- trigonal Pd2AgSn2 (P3m1): DFT-PBEsol lowest zone-center optical phonon frequency (negative if imaginary) 77.47 1/cm, basal-plane ρ_e-ph at 300 K 14.64 μΩ cm, ρ_ph(300 K) along c 29.29 μΩ cm, λ_ep 0.378, mean free path of electrons at 300 K 9.237 nm
- CsScGeBr6 (P312), +1.5% shear strain between [11-20] and [0001]: DFT-PBEsol (remark: without LO-TO splitting) ω_max(Γ) 254 1/cm
- stannite Cu2HgSiTe4 (I-42m): r2SCAN+D4 cell volume per atom 28 Å3/atom
- monoclinic ordered MgScMo0.5W0.5O4 (C2/m), +1.5% uniaxial strain along [010]: LC-ωPBE (remark: not the ground state) net spin moment 0.0 μ_B/atom
- orthorhombic CdPb3Te4 (Pmm2): DFT-HSE06 (remark: without LO-TO splitting) ω_max(Γ) 120 1/cm
- cubic Ba2Sb (Fm-3m): DFT-PBEsol (remark: without LO-TO splitting) ω_max(Γ) 108 1/cm
- orthorhombic V2H (divanadium hydride) (C222): SCAN cell volume per atom 10 Å3/atom
- PbReF6 (R-3): BEEF-vdW maximum local spin moment 2.449 μB